| Crystal | Space group | Case | Functional | Remark | Surface formation energy [J m⁻²] |
|---|---|---|---|---|---|
| Ti₅Ru | P4/mmm | (110)-oriented surface, film 6.4 angstroms in thickness | SevenNet-0 (machine-learned potential) | - | 1.65 |
| Sr₂SnS₃ | C2/c | (001)-oriented surface, film 15.9 angstroms in thickness | r2SCAN+rVV10 | - | 0.57 |
| SrPdIn | Pnma | (001)-oriented surface, film 16.9 angstroms in thickness | vdW-DF3-opt2 | doubtful: it includes the strain energy of another functional's geometry | 0.95 |
| Ba5ZnIn2 | Pbam | (010) surface, 14.1 Å film | hybrid DFT (HSE06) | doubtful: it includes the strain energy of another functional's geometry | 0.28 |
| Sc6GeS5 | C2/m | (010) surface, 16.5 Å film | TM | doubtful: it includes the strain energy of another functional's geometry | 1.23 |
| Y3Cu2Al | P4/mmm | (110) surface, 9.7 Å film | DFT (r2SCAN) | - | 1.17 |
| BaGaSnSb3 | P21/m | (010) surface, 6.7 Å film | DFT (r2SCAN) | doubtful: it includes the strain energy of another functional's geometry | 0.35 |
| Ti5Co3Al2 | P4/mmm | (110) surface, 8.1 Å film | DFT (r2SCAN) | doubtful | 2.05 |
| La₃Pd₆Zn₂Al | P3̄m1 | (101̄0)-oriented surface, film 14.7 angstroms in thickness | PET-OMAD-S (machine-learned potential) | - | 0.75 |
| TaNb2Al9 | C2/m | (100) surface, 4.3 Å film | DFT (LDA) | doubtful: it includes the strain energy of another functional's geometry | 2.51 |
| 211 MAX phase Ta₂AlC | - | (101̄0)-oriented surface, film 10.6 angstroms in thickness | DFT-PBEsol | - | 3.29 |
| Ba₂Pd₆AlSb | R3̄m | (112̄0)-oriented surface, film 13.7 angstroms in thickness | vdW-DF3-opt2 | doubtful: it includes the strain energy of another functional's geometry | 0.93 |
| TiMo₂ | I4/mmm | (110)-oriented surface, film 8.8 angstroms in thickness | EAM (force field) | - | 1.87 |
| TaMoN | Cm | (010)-oriented surface, film 5.9 angstroms in thickness | DFT (r2SCAN) | doubtful: the cells may differ in a second way, such as a distortion that only some of them made, so their differences needn't come from the stated change | 2.65 |
| Rb5Cl4I | I4/mmm | (110) surface, 10.1 Å film | DFT-PBEsol | - | 0.09 |
| CsCl-type LiTl | - | (110)-oriented surface, film 16.9 angstroms in thickness | hybrid DFT (HSE06) | doubtful: it includes the strain energy of another functional's geometry | 0.56 |
| CoPd₃ | R3̄m | (112̄0)-oriented surface, film 5.4 angstroms in thickness | MEAM (force field) | - | 1.87 |
| CoO | P63mc | (10-10) surface, 4.7 Å film | DFT-PBEsol | not the ground state | 0.37 |
| SrLa₄Te₅ | I4/mmm | (100)-oriented surface, film 6.8 angstroms in thickness | DFT (r2SCAN) | - | 0.74 |
| Mo₃Cr | P4/mmm | (110)-oriented surface, film 4.3 angstroms in thickness | HISS | doubtful: it includes the strain energy of another functional's geometry | 3.44 |
| Ba₂CdZnO₂S₂ | P3m1 | (112̄0)-oriented surface, film 8.2 angstroms in thickness | r2SCAN+rVV10 | - | 0.65 |
| Sc3Pd2In3 | P-62m | (10-10) surface, 6.4 Å film | HISS | doubtful: it includes the strain energy of another functional's geometry | 1.56 |
| PdAu₃Sn₆ | P3m1 | (112̄0)-oriented surface, film 6.8 angstroms in thickness | DFT (r2SCAN) | - | 0.59 |
| SrNiCuSi | R3m | (112̄0)-oriented surface, film 6.1 angstroms in thickness | DFT (LDA) | doubtful: it includes the strain energy of another functional's geometry | 1.62 |
| CaPtAl | Pbcm | (010)-oriented surface, film 11.3 angstroms in thickness | DFT (r2SCAN) | - | 1.40 |
| Ta2Nb5 | R-3m | (0001) surface, 6.6 Å film | r2SCAN+SOC | - | 2.92 |
| Sc4BBi2 | I4/mmm | (001) surface, 22.4 Å film | hybrid DFT (HSE06) | doubtful: it includes the strain energy of another functional's geometry | 0.53 |
| orthorhombic iron tetraboride | - | (001)-oriented surface, film 6.0 angstroms in thickness | PET-OMat-S (machine-learned potential) | - | 2.53 |
| Ti₂Ni₃Cu₃ | R32 | (101̄0)-oriented surface, film 9.8 angstroms in thickness | DFT (r2SCAN) | - | 2.25 |
| HfWSi | Pnma | (100) surface, 6.9 Å film | DFT (r2SCAN) | - | 3.37 |
| BaCu | R-3m | (11-20) surface, 6.6 Å film | r2SCAN+SOC | doubtful: it includes the strain energy of another functional's geometry | 0.52 |
| Ti₅Ge | Cmmm | (010)-oriented surface, film 12.7 angstroms in thickness | LDA+SOC | - | 2.19 |